DFT results

Formula & Symmetry & System & Method & Remark & Result \\
\hline
Co1 Mo2 Rh5 & No. 38 & neutral N at an interstitial site, 32-atom host supercell & HISS & doubtful & total spin moment m_s of the cell 10.2 Bohr magnetons \\
B4 H16 Li1 Y1 & No. 111 & neutral H monovacancy (site 1 of 3), 44-atom host supercell & r²SCAN+D3(BJ) & - & total spin moment m_s of the cell 1 Bohr magnetons; maximum site-projected spin moment 0.313 Bohr magnetons \\
Cs1 P2 S7 V1 & No. 5 & neutral S monovacancy (site 2 of 4), 33-atom host supercell & DFT (PBEsol) & - & total spin moment m_s of the cell 6 Bohr magnetons; maximum site-projected spin moment 1.690 Bohr magnetons \\
Ca3 O7 Sn2 & No. 36 & N incorporated on the O sublattice (next to 2 Ca and 2 Sn), 1/14 substitution & SCAN+rVV10 & - & total spin moment m_s of the cell 1.001 Bohr magnetons; maximum site-projected spin moment 0.591 Bohr magnetons \\
MgAu2O4 & C2/c & neutral Au-on-Mg antisite, 28-atom cell & r²SCAN+D4 & - & total spin moment m_s of the cell 1 Bohr magnetons; maximum site-projected spin moment 0.479 Bohr magnetons \\
Pb4 Se4 Sn1 Te1 & No. 8 & neutral Se-on-Pb antisite (site 3 of 4), 30-atom host supercell & optB86b-vdW & doubtful & total spin moment m_s of the cell 0.370 Bohr magnetons; maximum site-projected spin moment 0.093 Bohr magnetons \\
I3 K2 Na1 & No. 71 & neutral K monovacancy, 30-atom host supercell & WC & doubtful: the moment doesn't fit the electron count, so bands are partly filled on this k-mesh & total spin moment m_s of the cell 0.709 Bohr magnetons; maximum site-projected spin moment 0.143 Bohr magnetons \\
geikielite (magnesium titanate) & - & Ga incorporated on the Mg sublattice, 1/8 substitution & DFT (r2SCAN) & - & total spin moment m_s of the cell 1 Bohr magnetons; maximum site-projected spin moment 0.110 Bohr magnetons \\